Computed values

formula  symmetry  system  functional  mean bond length between the In site and its 4 nearest neighbours [Å]
In6SbAs5  Cm  -  r²SCAN  2.733
AlIn3S2Se4  Cm  on the lattice of AlGa3S2Se4  HSE  2.535
In2Mg2CaN4  Cm  -  r²SCAN  2.190
ordered InP0.6As0.4  C2  -  r²SCAN  2.592
AlIn3SbAs3  Pm  -  r²SCAN  2.693
ordered In0.25Ga0.25Al0.5N  Cm  -  r²SCAN  2.101
BeCuInSe3  Cm  -  r²SCAN  2.603